[HSE] Cu2I3 in No. 9, (010) facet, 12.3 Å slab: electronic DOS in a window of about ±0.2 eV centered on the Fermi energy = 0.693 states/eV per atom
[optPBE-vdW] TaNb3Mo in No. 2: electronic DOS in a window of about ±0.2 eV centered on the Fermi energy = 1.160 states/eV per atom
[r2SCAN+rVV10+SOC] TiW3 in No. 166: electronic DOS in a window of about ±0.2 eV centered on the Fermi energy = 0.833 states/eV per atom, mean magnitude of the group velocity on the Fermi surface = 4.428 10⁵ m/s
[DFT-LDA] tolbachite (CuCl2) in No. 12, 2D sheet, 2-layer-thick film: electronic DOS in a window of about ±0.2 eV centered on the Fermi energy = 0.981 states/eV per atom, spin polarisation of the electronic states near the Fermi level = -4.49 %, largest local magnetic moment (spin contribution) = 0.108 Bohr magnetons
[r2SCAN+SOC] Pt8PdAl2 in No. 12, (001) facet, 11.9 Å slab: electronic DOS in a window of about ±0.2 eV centered on the Fermi energy = 0.782 states/eV per atom
[HSE] Mn2CoZn, (110) film, about 8 Å thick, with Hg for the outermost Zn: electronic DOS in a window of about ±0.2 eV centered on the Fermi energy = 0.264 states/eV per atom, spin polarisation of the electronic states near the Fermi level = -23.81 %, largest local magnetic moment (spin contribution) = 4.077 Bohr magnetons
[HSE] MnPdGa2 in No. 123, (110) facet, 3.9 Å slab: electronic DOS in a window of about ±0.2 eV centered on the Fermi energy = 0.389 states/eV per atom, spin polarisation of the electronic states near the Fermi level = -20.01 %, largest local magnetic moment (spin contribution) = 4.113 Bohr magnetons
[r2SCAN+SOC] TiTa2Ru4Al in P4/mmm, (110) surface, 10.9 Å film: electronic DOS in a window of about ±0.2 eV centered on the Fermi energy = 0.438 states/eV per atom
[r2SCAN+D3(BJ)] RuIrCuAl in No. 99, (110) facet, 4.0 Å slab: electronic DOS in a window of about ±0.2 eV centered on the Fermi energy = 1.085 states/eV per atom
[GGA-PBEsol] Zn3In in No. 63, (110) facet, 9.7 Å slab (remark: doubtful): electronic DOS in a window of about ±0.2 eV centered on the Fermi energy = 0.359 states/eV per atom
[r²SCAN] Sc5SbSe5, (100) slab, around 12 Å in thickness, indices relative to the ordered structure's axes, outermost Sc exchanged for Al: electronic DOS in a window of about ±0.2 eV centered on the Fermi energy = 0.218 states/eV per atom
[TM] ordered Hf0.5Zr0.5Ga in No. 109: electronic DOS in a window of about ±0.2 eV centered on the Fermi energy = 0.492 states/eV per atom